Calculated properties

We ran r2SCAN ΔSCF on r2SCAN+rVV10 geometries on a surface Ru atom (bonded to 9 Ru, and to Cl of the adsorbate; 1.2 Å below the adsorbate-free surface's top heavy atom; one of 2 alike) beside intact adsorbed InCl3 on Ru(0001)-p(2×2)-O (θ = 1/4, hcp sites) (adsorbed at an areal density of 0.99/nm²) (remark: its lab check passed, but had no case like this; partly dissociated, with a bond stretched by over 18%; at best metastable, as a reacted form is lower) and found that its EB(Ru 3d5/2) (EF = 0, calibrated to one experimental line) is 279.69 eV, its Ru 3d5/2 relative binding energy (substrate line set to zero) is -0.30 eV, its initial-state Ru 3d5/2 chemical shift referenced to the substrate signal is -0.25 eV and its Ru 3d5/2 core-level shift from the substrate line (final-state part only) is -0.05 eV.
When a surface Ru atom (bonded to 6 Al and 4 Ru, and to N of the adsorbate; 0.2 Å above the adsorbate-free surface's top heavy atom) beside intact adsorbed HNEt2 on bare RuAl(110) (coverage 1.00 per nm²) is calculated with PBEsol ΔSCF on r2SCAN+rVV10 geometries (remark: its lab check passed, but had no case like this; its calibration, in a metal, may not carry over), the EB(Ru 3d5/2) (EF = 0, calibrated to one experimental line) is 278.85 eV.